We ran DFT-HSE06 on Mg2HgZnS4 in I-42m and found that its calculated Eg is 2.79 eV.